DFT results

cubic VN(110) surface [F-43m], 4.6 Å film | PBE | WF: 4.4 eV; vs expt.: VN (Fm-3m): work function 2.75 eV (thermionic emission)
tetragonal Co2PtNiAl4(110) surface [P4/mmm], 6.0 Å film | PBEsol | WF: 4.9 eV
tetragonal AlSnN2Br(100) surface [I-4m2], 7.4 Å film | LDA | WF: 5.6 eV
hcp Pb(0001) surface, 5.8 Å film | PBE | WF: 3.7 eV; vs expt.: Pb (Fm-3m): work function 4 eV (approximate value)